Calculated properties

At the DFT-PBEsol level, CsCl-type RhAl (+2% axial strain in the [110] direction) shows a density of states within about 0.2 eV of the Fermi energy of 0.319 states/eV per atom, an average Fermi velocity of 5.122 10⁵ m/s, a strain energy Es of 4.551 meV atom⁻¹ and a σ_uniaxial (tensile > 0) of 5.530 GPa.
According to DFT-PBEsol, Sr2AgZn (Amm2, No. 38) has a density of states within about 0.2 eV of the Fermi energy of 0.672 states/eV per atom, an average Fermi velocity of 4.303 10⁵ m/s, a G_Hill of 12.60 GPa, a Hill Young's modulus EH of 33.04 GPa, an intraband plasma frequency ωp (isotropic average) of 3.927 eV and an orientationally averaged ρλ figure of merit of 18.72 10⁻¹⁶ Ω m².
According to r2SCAN+SOC, Ta3Nb4 (I4/mmm, No. 139) (-2.4% (001) biaxial strain) has a density of states within about 0.2 eV of the Fermi energy of 1.379 states/eV per atom, a strain energy Es of 15.00 meV atom⁻¹ and an avg. in-plane stress (+ = tension) of -6.196 GPa.
At the AM05 level, NiCu7 (Fm-3m) shows a density of states within about 0.2 eV of the Fermi energy of 0.330 states/eV per atom.
According to PBEsol+D3(BJ), Al4N3P (Pmm2) has a density of states within about 0.2 eV of the Fermi energy of 0.100 states/eV per atom.
At the M06-SX level, Si3C (P-4m2) (+1.6% biaxial strain in the (001) plane) shows a density of states within about 0.2 eV of the Fermi energy of 0.029 states/eV per atom.
At the LDA (VWN) level, AlPd2Ga (Cmcm) (on the lattice of MgPd2Ga) shows a density of states within about 0.2 eV of the Fermi energy of 0.363 states/eV per atom.
According to PBEsol+SOC, BaMg3La2 (P4/mmm, No. 123) has a density of states within about 0.2 eV of the Fermi energy of 0.991 states/eV per atom.
According to DFT (r2SCAN), Ga3AsS2 (Immm, No. 71) has a density of states within about 0.2 eV of the Fermi energy of 0.245 states/eV per atom.
At the revTPSS level, Ru2Al3 (I4/mmm, No. 139) (-4.5% (110) biaxial strain) shows a density of states within about 0.2 eV of the Fermi energy of 0.249 states/eV per atom, a strain energy Es of 80.62 meV atom⁻¹ and an avg. in-plane stress (+ = tension) of -23.57 GPa.
According to r2SCAN+SOC, Ba2N2F (C2/c, No. 15) has a density of states within about 0.2 eV of the Fermi energy of 0.369 states/eV per atom.
According to DFT (r2SCAN), Ru6Ge2Si (P-6, No. 174) (at the lattice parameters of Pd6Ge2Si) has a density of states within about 0.2 eV of the Fermi energy of 1.131 states/eV per atom.